DFT results

compound & case & method & remark & ionization energy (IE) on the side with the higher vacuum energy [eV] & ionization potential (IP) at the face with the lower vacuum level [eV] & electron affinity referenced to the higher of the slab's two vacuum levels [eV] & electron affinity Eea of the termination with the lower vacuum energy [eV] & calculated band gap (counting any surface states) [eV] \\
\hline
free-standing ZrO2 slab (parent phase: polar orthorhombic Pca21, orientation: (110), cation layers: 5) & polar axis c, bare & r2SCAN+rVV10 & not checked against measurements; the k-mesh can miss a band edge & 5.50 & 5.38 & 1.96 & 1.83 & 3.54 \\